First-principles data

HSE06@PBE run on MgCdSSe (P3m1) finished: computed direct gap Eg,dir = 2.515 eV
PBE0@PBE run on rubidium hexafluoroantimonate (R-3), biaxially strained by +2.4% in the (10-10) plane, cell otherwise fixed finished: computed direct gap Eg,dir = 8.235 eV